Calculated properties

Within r²SCAN, tetragonal (P42/nmc) HfO2 with N on 3.12% of the anion sites and F on 3.12% of the anion sites (no applied stress or strain, modeled with a Hf32O60N2F2 cell) (remark: not checked against measurements; the tetragonal cell is distorted, and is tetragonal only on average) is found to have a pseudocubic short-axis length of 5.068 Å, a pseudocubic lattice parameter bpc, with apc ≤ bpc ≤ cpc of 5.097 Å and a length of the longest pseudocubic cell edge of 5.211 Å.

antipolar orthorhombic (Pbca) ZrO2 with Y on 3.12% of the cation sites and Nb on 3.12% of the cation sites (stress-free, one quasi-random Zr30YNbO64 cell) was studied in r2SCAN+rVV10 (remark: not checked against measurements), where its pseudocubic short-axis length equals 5.036 Å, its pseudocubic lattice parameter bpc, with apc ≤ bpc ≤ cpc equals 5.087 Å and its length of the longest pseudocubic cell edge equals 5.262 Å.